## hexagonal La₂O₃, Cr-on-La substitution, overall spin moment 2 μB when the defect charge is +1, 3 μB when it is 0
HSE06 hybrid DFT results
remark: such energies were too low in their lab check
vertical emission energy for recombination of a conduction band electron with the defect in charge state +1: 0.72 eV
vertical photoionisation energy for electron release from charge state 0: 4.01 eV

## 3C-SiC (space group F-43m), interstitial N, net spin 1 μB at charge +2 and 0 μB at charge +1
HSE06 hybrid DFT results
remark: the spin is unsure; such energies were too low in their lab check
vertical emission energy for recombination of a conduction band electron with the defect in charge state +2: 1.28 eV
vertical valence-band-to-defect transition energy, initial charge +2: 0.95 eV

## zinc-blende GaSb, Sb antisite on the Ga site, overall spin moment 0 μB when the defect charge is +2, 1 μB when it is +1
r2SCAN meta-GGA results
remark: such energies were too low in their lab check
vertical emission energy for recombination of a conduction band electron with the defect in charge state +2: 0.21 eV
vertical photoionisation energy for electron release from charge state +1: 0.37 eV
vertical luminescence energy for valence-band hole capture, initial defect charge +1: 0.06 eV
vertical valence-band-to-defect transition energy, initial charge +2: 0.21 eV

## diamond-cubic Ge (space group No. 227), In–In complex (In_Ge–In_Ge), overall spin moment 0 μB when the defect charge is 0, 1 μB when it is -1
r2SCAN meta-GGA results
remark: the pair isn't bound at some charges; such energies were too low in their lab check
vertical emission energy for recombination of a conduction band electron with the defect in charge state 0: 0.21 eV
vertical photoionisation energy for electron release from charge state -1: 0.35 eV
vertical luminescence energy for valence-band hole capture, initial defect charge -1: 0.10 eV
vertical valence-band-to-defect transition energy, initial charge 0: 0.24 eV

## beta-Ga₂O₃, vacancy–Ca complex (Vac_Ga–Ca_Ga), first Ga site 4-coordinate by O, mean 1.84 Å, second Ga site 4-coordinate by O, mean 1.84 Å, spin-only moments 4 μB (charge +2) and 3 μB (charge +1), charge +1 in a higher-lying local minimum
r2SCAN meta-GGA results
remark: it has rearranged away from the named sites; one charge is never the lowest (negative U); the same atoms are lower as another defect; the spin is unsure; one charge would lose its carrier to a band; such energies were too low in their lab check
vertical emission energy for recombination of a conduction band electron with the defect in charge state +2: 2.26 eV

## rutile GeO₂, Hg-on-Ge substitution, overall spin moment 1 μB when the defect charge is -1, 0 μB when it is -2
DD-r2SCAN results
remark: such values missed their lab check
vertical emission energy for recombination of a conduction band electron with the defect in charge state -1: 1.04 eV
vertical photoionisation energy for electron release from charge state -2: 3.02 eV
vertical luminescence energy for valence-band hole capture, initial defect charge -2: 1.98 eV
vertical valence-band-to-defect transition energy, initial charge -1: 3.96 eV

## 2H-AlN, vacancy–Ga complex (Vac_Al–Ga_Al), overall spin moment 1 μB when the defect charge is -2, 0 μB when it is -3, metastable arrangement when it is -2
r2SCAN meta-GGA results
remark: such energies were too low in their lab check
vertical emission energy for recombination of a conduction band electron with the defect in charge state -2: 1.86 eV
vertical photoionisation energy for electron release from charge state -3: 3.03 eV
vertical luminescence energy for valence-band hole capture, initial defect charge -3: 1.88 eV
vertical valence-band-to-defect transition energy, initial charge -2: 3.05 eV

## rhombohedral LaAlO₃ (space group No. 167), Al vacancy defect, overall spin moment 3 μB when the defect charge is +2, 2 μB when it is +1
DD-r2SCAN results
remark: the same atoms are lower as another defect; the spin is unsure; such values missed their lab check
vertical emission energy for recombination of a conduction band electron with the defect in charge state +2: 3.63 eV
vertical valence-band-to-defect transition energy, initial charge +2: 2.61 eV

## C (space group No. 227), substitutional vanadium atom, overall spin moment 1 μB when the defect charge is 0, 2 μB when it is -1
DD-r2SCAN results
remark: such values missed their lab check
vertical emission energy for recombination of a conduction band electron with the defect in charge state 0: 2.48 eV
vertical photoionisation energy for electron release from charge state -1: 2.59 eV
vertical luminescence energy for valence-band hole capture, initial defect charge -1: 3.00 eV
vertical valence-band-to-defect transition energy, initial charge 0: 3.10 eV

## corundum (Al₂O₃), vacancy–vacancy complex (Vac_O–Vac_O), overall spin moment 1 μB when the defect charge is +3, 0 μB when it is +2
HSE06 hybrid DFT results
remark: one charge is never the lowest (negative U); a lower electronic state was found; the pair isn't bound at some charges; such energies were too low in their lab check
vertical emission energy for recombination of a conduction band electron with the defect in charge state +3: 4.06 eV
vertical photoionisation energy for electron release from charge state +2: 6.82 eV
vertical luminescence energy for valence-band hole capture, initial defect charge +2: 1.29 eV
vertical valence-band-to-defect transition energy, initial charge +3: 4.06 eV

## cubic Y₂O₃ (space group No. 206), Ni-on-Y substitution, 6-coordinate Y site, mean Y–O bond length 2.28 Å, spin-only moments 1 μB (charge -2) and 0 μB (charge -3), charge -2 in a higher-lying local minimum
HSE06 hybrid DFT results
remark: it has rearranged away from the named sites; the host also self-traps holes; such energies were too low in their lab check
vertical luminescence energy for valence-band hole capture, initial defect charge -3: 4.06 eV

## alpha-quartz SiO₂ (space group No. 154), Cu–C complex (Cuᵢ–C_O), overall spin moment 0 μB when the defect charge is +3, 1 μB when it is +2, metastable arrangement when it is +2
DD-r2SCAN results
remark: the same atoms are lower as another defect; a lower electronic state was found; the pair isn't bound at some charges; an unsure charge correction; such values missed their lab check
vertical emission energy for recombination of a conduction band electron with the defect in charge state +3: 6.05 eV
vertical photoionisation energy for electron release from charge state +2: 9.68 eV
vertical luminescence energy for valence-band hole capture, initial defect charge +2: 0.90 eV
vertical valence-band-to-defect transition energy, initial charge +3: 4.53 eV

## monoclinic ZrO2 (space group P21/c), Ir on Zr's site, net spin 1 μB at charge 0 and 0 μB at charge -1
HSE06 hybrid DFT results
remark: the host also self-traps holes; such energies were too low in their lab check
vertical luminescence energy for valence-band hole capture, initial defect charge -1: 1.78 eV
vertical valence-band-to-defect transition energy, initial charge 0: 3.42 eV

## zinc-blende AlAs, Al antisite on the As site, overall spin moment 1 μB when the defect charge is -1, 0 μB when it is -2
DD-r2SCAN results
remark: such values missed their lab check
vertical emission energy for recombination of a conduction band electron with the defect in charge state -1: 0.31 eV
vertical photoionisation energy for electron release from charge state -2: 0.86 eV
vertical luminescence energy for valence-band hole capture, initial defect charge -2: 1.48 eV
vertical valence-band-to-defect transition energy, initial charge -1: 2.03 eV

## zinc-blende ZnS, Ge-on-Zn substitution, overall spin moment 1 μB when the defect charge is +1, 0 μB when it is 0
HISS results
remark: such values missed their lab check
vertical emission energy for recombination of a conduction band electron with the defect in charge state +1: 1.19 eV
vertical photoionisation energy for electron release from charge state 0: 2.60 eV
vertical luminescence energy for valence-band hole capture, initial defect charge 0: 1.32 eV
vertical valence-band-to-defect transition energy, initial charge +1: 2.73 eV

## ferroelectric orthorhombic HfO₂, Si-on-Hf substitution, overall spin moment 1 μB when the defect charge is +1, 0 μB when it is 0
HISS results
remark: such values missed their lab check
vertical emission energy for recombination of a conduction band electron with the defect in charge state +1: 3.62 eV
vertical valence-band-to-defect transition energy, initial charge +1: 3.35 eV

## bixbyite In2O3 (space group Ia-3), Mg on In's site next to a vacancy of In, on the In site with 6 O neighbours at a mean 2.18 Å and the In site with 6 O neighbours at a mean 2.19 Å, net spin 4 μB at charge +2 and 3 μB at charge +1
HSE06 hybrid DFT results
remark: the same atoms are lower as another defect; such energies were too low in their lab check
vertical emission energy for recombination of a conduction band electron with the defect in charge state +2: 1.10 eV

## indium gallium zinc oxide (InGaZnO₄) (space group No. 10), vacancy–Hf complex (Vac_Ga–Hf_In), cation-ordered, 6-fold O-coordinated In site at a mean 2.19 Å, total moment 0 μB (charge +2) and 1 μB (charge +1), metastable at charges +2 and +1
r2SCAN meta-GGA results
remark: the same atoms are lower as another defect; the spin is unsure; may be a broken-symmetry spin state; such energies were too low in their lab check
vertical emission energy for recombination of a conduction band electron with the defect in charge state +2: 1.17 eV
vertical valence-band-to-defect transition energy, initial charge +2: 0.62 eV

## anatase TiO2 (space group I41/amd), Bi on Ti's site, net spin 1 μB at charge 0 and 0 μB at charge -1
DD-r2SCAN results
remark: one charge is never the lowest (negative U); the host also self-traps holes; such values missed their lab check
vertical luminescence energy for valence-band hole capture, initial defect charge -1: 1.63 eV
vertical valence-band-to-defect transition energy, initial charge 0: 3.45 eV

## tetragonal SrTiO3 (space group I4/mcm), Tc on Ti's site, net spin 2 μB at charge +1 and 3 μB at charge 0
HISS results
remark: depends on the cell's size; may include a distortion of the host itself; such values missed their lab check
vertical emission energy for recombination of a conduction band electron with the defect in charge state +1: 1.15 eV
vertical photoionisation energy for electron release from charge state 0: 3.30 eV
vertical luminescence energy for valence-band hole capture, initial defect charge 0: 0.76 eV
vertical valence-band-to-defect transition energy, initial charge +1: 2.91 eV

## diamond cubic Si (space group No. 227), Zn–Ge complex (Zn_Si–Ge_Si), overall spin moment 2 μB when the defect charge is 0, 1 μB when it is -1
HSE06 hybrid DFT results
remark: the spin is unsure; such energies were too low in their lab check
vertical emission energy for recombination of a conduction band electron with the defect in charge state 0: 0.70 eV
vertical valence-band-to-defect transition energy, initial charge 0: 0.44 eV

## sinoite (Si₂N₂O), Fe-on-Si substitution, overall spin moment 5 μB when the defect charge is -1, 4 μB when it is -2
DD-r2SCAN results
remark: such values missed their lab check
vertical emission energy for recombination of a conduction band electron with the defect in charge state -1: 1.60 eV
vertical photoionisation energy for electron release from charge state -2: 3.26 eV
vertical luminescence energy for valence-band hole capture, initial defect charge -2: 4.79 eV
vertical valence-band-to-defect transition energy, initial charge -1: 6.45 eV

## zinc-blende Si₀.₅Ge₀.₅, O–vacancy complex (Oᵢ–Vac_Ge), ordered alloy, total magnetic moment 0 μB for q = 0 and 1 μB for q = -1, metastable configuration for q = -1
r2SCAN meta-GGA results
remark: such energies were too low in their lab check
vertical emission energy for recombination of a conduction band electron with the defect in charge state 0: 0.22 eV
vertical photoionisation energy for electron release from charge state -1: 0.45 eV
vertical luminescence energy for valence-band hole capture, initial defect charge -1: 0.32 eV
vertical valence-band-to-defect transition energy, initial charge 0: 0.55 eV

## rutile SnO₂ (space group No. 136), Zn-on-Sn substitution, overall spin moment 3 μB when the defect charge is +1, 2 μB when it is 0
DD-r2SCAN results
remark: the same atoms are lower as another defect; such values missed their lab check
vertical emission energy for recombination of a conduction band electron with the defect in charge state +1: 1.54 eV
vertical photoionisation energy for electron release from charge state 0: 3.97 eV
vertical valence-band-to-defect transition energy, initial charge +1: 2.45 eV

## β-Si₃N₄, Si–Mg complex (Si_N–Mg_Si), N sublattice position coordinated by 3 Si atoms, mean separation 1.74 Å, total spin magnetization 1 μB (charge state -2), 0 μB (charge state -3)
HSE06 hybrid DFT results
remark: the pair isn't bound at some charges; such energies were too low in their lab check
vertical emission energy for recombination of a conduction band electron with the defect in charge state -2: 0.39 eV
vertical photoionisation energy for electron release from charge state -3: 2.64 eV
vertical luminescence energy for valence-band hole capture, initial defect charge -3: 3.13 eV
vertical valence-band-to-defect transition energy, initial charge -2: 5.38 eV

## zinc-blende GaP (space group F-43m), Mo on Ga's site, net spin 1 μB at charge 0 and 0 μB at charge -1
DD-r2SCAN results
remark: such values missed their lab check
vertical emission energy for recombination of a conduction band electron with the defect in charge state 0: 0.79 eV
vertical photoionisation energy for electron release from charge state -1: 0.96 eV
vertical luminescence energy for valence-band hole capture, initial defect charge -1: 1.40 eV
vertical valence-band-to-defect transition energy, initial charge 0: 1.57 eV

## wurtzite GaN (space group No. 186), vacancy–Ge complex (Vac_N–Ge_Ga), overall spin moment 1 μB when the defect charge is +1, 0 μB when it is 0
DD-r2SCAN results
remark: such values missed their lab check
vertical emission energy for recombination of a conduction band electron with the defect in charge state +1: 0.31 eV
vertical photoionisation energy for electron release from charge state 0: 1.53 eV
vertical luminescence energy for valence-band hole capture, initial defect charge 0: 2.16 eV
vertical valence-band-to-defect transition energy, initial charge +1: 3.38 eV

## ordered Hf₀.₅Zr₀.₅O₂ (space group No. 7), O self-interstitial, overall spin moment 1 μB when the defect charge is -1, 0 μB when it is -2
HSE06 hybrid DFT results
remark: one charge is never the lowest (negative U); the host also self-traps holes; such energies were too low in their lab check
vertical luminescence energy for valence-band hole capture, initial defect charge -2: 0.29 eV
vertical valence-band-to-defect transition energy, initial charge -1: 3.60 eV

## ZnTe (space group F-43m), vacancy of Zn, net spin 1 μB at charge -1 and 0 μB at charge -2
DD-r2SCAN results
remark: such values missed their lab check
vertical emission energy for recombination of a conduction band electron with the defect in charge state -1: 1.78 eV
vertical valence-band-to-defect transition energy, initial charge -1: 0.71 eV